oxygen on the (0001) face of cobalt subjected to -3% strain was studied in the mean of r2SCAN and BEEF-vdW (remark: may be unconverged), where its Φ(1/4 ML) − Φ(clean) equals 0.83 eV.

Within the mean of r2SCAN and BEEF-vdW, oxygen on a monolayer of Co on Cu on Ni(111) (remark: may be unconverged) is found to have a Φ(1/4 ML) − Φ(clean) of 0.25 eV.

oxygen on the (111) face of nickel subjected to +5% strain was studied in r2SCAN (our DFT code) (remark: may be unconverged), where its Φ(1/4 ML) − Φ(clean) equals 0.78 eV.

oxygen on Pt(111) was studied in the mean of r2SCAN and BEEF-vdW (remark: may be unconverged), where its Φ(1/4 ML) − Φ(clean) equals 0.12 eV.

O adsorbed on monolayer Re on Ir/Pd(111) under -4.9% strain was studied in the mean of r2SCAN and BEEF-vdW (remark: may be unconverged), where its Φ(1/4 ML) − Φ(clean) equals 0.06 eV.

Within HSE06 (VASP), O/Ti(1 ML)/Re(0001) (ε = +2%) (remark: may be unconverged) is found to have a Φ(1/4 ML) − Φ(clean) of 0.35 eV.

Within the mean of r2SCAN and BEEF-vdW, O/Pt(1 ML)/Ag(111) (ε = +3.4%) (remark: may be unconverged) is found to have a Φ(1/4 ML) − Φ(clean) of -0.10 eV.